DFT results

According to HSE06@PBE, the (010) surface of Cd2SSe [No. 26] (thickness t = 21.9 Å) has a conduction band minimum below the vacuum level of 4.46 eV.

According to DFT-PBE, the (10-11) surface of akimotoite (magnesium metasilicate) (thickness t = 8.0 Å) has a conduction band minimum below the vacuum level of 2.36 eV.

At the HSE06@PBE level, the (001) surface of sodium metaantimonite [No. 15] (thickness t = 8.7 Å) shows a conduction band minimum below the vacuum level of 2.47 eV.

At the DFT-PBE level, the (100) surface of TiBrCl [No. 129] (thickness t = 4.6 Å) shows a conduction band minimum below the vacuum level of 3.23 eV.